Task: estimate the r2SCAN result for the (100) surface of ThRuSi₃ (I4mm) (6.3 Å slab).
Answer: mean distance to the nearest neighbour 2.499 Å, distance between the film's outermost nuclei 4.356 Å and shortest distance between two atoms 2.278 Å

Q: What does r2SCAN give for the (001) surface of Rh2AsSb (P21/c) (14.4 Å film)?
A: The mean distance to the nearest neighbour is 2.471 Å, the distance between the film's outermost nuclei is 14.04 Å and the shortest distance between two atoms is 2.323 Å.

Q: What does r2SCAN give for the (100) surface of Au4Ag7Sb (C2/m) (13.0 Å film)?
A: The mean distance to the nearest neighbour is 2.834 Å, the distance between the film's outermost nuclei is 11.59 Å and the shortest distance between two atoms is 2.775 Å.

Q: What does r2SCAN give for the (110) surface of Ru₂PtNiAl₄ (P4/mmm) (4.3 Å slab)?
A: The mean distance to the nearest neighbour is 2.498 Å, the distance between the film's outermost nuclei is 2.191 Å and the shortest distance between two atoms is 2.426 Å.

Task: estimate the PBEsol result for the (110) surface of MnFe4Ni5 (P4/m) (11.7 Å film).
Answer: mean distance to the nearest neighbour 2.418 Å, distance between the film's outermost nuclei 10.79 Å and shortest distance between two atoms 2.343 Å

Task: estimate the PBEsol result for the (100) surface of YFeSi (P4/nmm) (8.0 Å slab).
Answer: mean distance to the nearest neighbour 2.424 Å, distance between the film's outermost nuclei 6.074 Å and shortest distance between two atoms 2.274 Å

Task: estimate the r2SCAN result for the (10-10) surface of CrGe (P6/mmm) (5.7 Å film) (remark: doubtful).
Answer: mean distance to the nearest neighbour 2.506 Å, distance between the film's outermost nuclei 4.567 Å and shortest distance between two atoms 2.491 Å

Q: What does r2SCAN give for the (010) surface of La₃Zn₂Sn₂ (Immm) (9.0 Å slab)?
A: The mean distance to the nearest neighbour is 2.836 Å, the distance between the film's outermost nuclei is 7.249 Å and the shortest distance between two atoms is 2.447 Å.

Q: What does HSE06 give for the (100) surface of Rb₂AsOF₅ (I4mm) (8.9 Å slab)?
A: The mean distance to the nearest neighbour is 2.024 Å, the distance between the film's outermost nuclei is 8.313 Å and the shortest distance between two atoms is 1.653 Å.

Task: estimate the r2SCAN result for the (10-10) surface of TaNbN (P-3m1) (10.7 Å film).
Answer: mean distance to the nearest neighbour 2.125 Å, distance between the film's outermost nuclei 9.346 Å and shortest distance between two atoms 2.038 Å

Q: What does r2SCAN give for the (112̄0) surface of Mo₂GaC (R3m) (9.0 Å slab)?
A: The mean distance to the nearest neighbour is 2.202 Å, the distance between the film's outermost nuclei is 7.865 Å and the shortest distance between two atoms is 1.974 Å.

Task: estimate the r2SCAN result for the (110) surface of Ta₃Nb₄Mn (P4/mmm) (11.3 Å slab).
Answer: mean distance to the nearest neighbour 2.697 Å, distance between the film's outermost nuclei 9.226 Å and shortest distance between two atoms 2.448 Å

Task: estimate the HSE06 result for the (010) surface of ordered Sr₀.₅Ca₁.₅Ge (Pmc2₁) (9.0 Å slab).
Answer: mean distance to the nearest neighbour 2.993 Å, distance between the film's outermost nuclei 7.705 Å and shortest distance between two atoms 2.935 Å

Q: What does r2SCAN give for the (10-10) surface of Hf3Cu4Si2 (P-62m) (16.2 Å film)?
A: The mean distance to the nearest neighbour is 2.475 Å, the distance between the film's outermost nuclei is 14.96 Å and the shortest distance between two atoms is 2.370 Å.

Task: estimate the PBEsol result for the (001) surface of Ti₆Co₅Cu (Immm) (18.8 Å slab).
Answer: mean distance to the nearest neighbour 2.488 Å, distance between the film's outermost nuclei 16.90 Å and shortest distance between two atoms 2.352 Å

Task: estimate the r2SCAN result for the (110) surface of Zr₃TaSi₂ (Fmm2) (9.0 Å slab).
Answer: mean distance to the nearest neighbour 2.685 Å, distance between the film's outermost nuclei 7.807 Å and shortest distance between two atoms 2.558 Å

Task: estimate the HSE06 result for the (010) surface of MgSiPAs (Cc) (8.3 Å slab).
Answer: mean distance to the nearest neighbour 2.336 Å, distance between the film's outermost nuclei 7.077 Å and shortest distance between two atoms 2.225 Å

Q: What does r2SCAN give for the (101̄0) surface of Y₃Pt₂AuZn₃ (P6̄2m) (12.6 Å slab)?
A: The mean distance to the nearest neighbour is 2.752 Å, the distance between the film's outermost nuclei is 11.17 Å and the shortest distance between two atoms is 2.658 Å.

Task: estimate the r2SCAN result for the (112̄0) surface of Cs₄RbCuSb₂ (R3̄m) (12.7 Å slab).
Answer: mean distance to the nearest neighbour 3.232 Å, distance between the film's outermost nuclei 10.99 Å and shortest distance between two atoms 2.495 Å

Task: estimate the r2SCAN result for the (10-10) surface of ScAgSn (P63mc) (3.9 Å film).
Answer: mean distance to the nearest neighbour 2.817 Å, distance between the film's outermost nuclei 2.881 Å and shortest distance between two atoms 2.705 Å

Q: What does HSE06+D3 give for a sheet of CaMgP2Se6 (R3) (3 layers)?
A: The mean distance to the nearest neighbour is 2.321 Å, the height between the outermost atoms is 17.46 Å and the mean spacing of the layers is 6.976 Å.

Task: estimate the HSE06 result for the (0001) surface of Bi2S3 (R-3c) (9.3 Å film).
Answer: mean distance to the nearest neighbour 2.643 Å, distance between the film's outermost nuclei 7.775 Å and shortest distance between two atoms 2.552 Å

Q: What does r2SCAN give for the (110) surface of NbMoPd4 (Pmmm) (6.8 Å film)?
A: The mean distance to the nearest neighbour is 2.695 Å, the distance between the film's outermost nuclei is 4.586 Å and the shortest distance between two atoms is 2.584 Å.

Q: What does PBEsol give for the (112̄0) surface of AgZn₂Ga (R3m) (5.8 Å slab)?
A: The mean distance to the nearest neighbour is 2.582 Å, the distance between the film's outermost nuclei is 4.575 Å and the shortest distance between two atoms is 2.557 Å.